First-principles data

Task: estimate the PBEsol result for CsCl-type TiNi (remark: doubtful).
Answer: energy relative to the P4/nmm structure -44.98 meV/atom